Simulation summary

[r2SCAN] Sr2BiV3O11 [P-1]: hole effective mass at 8° from the b axis = 2.7 m_e, hole effective mass at 17 degrees from the crystallographic a direction = 18 m_e
[r²SCAN+rVV10] CrSeBr [Pmmn]: average electron effective mass = 0.62 m_e
[HSE06] RhRuO4 [I41md]: theoretical direct band gap = 0.70 eV
[r2SCAN] CsCl-type LuMg: plasma frequency = 4.99 eV, vF,rms = 4.92 ×10⁵ m/s, resistivity–mean free path product (ρλ) = 11.1 ×10⁻¹⁶ Ω m²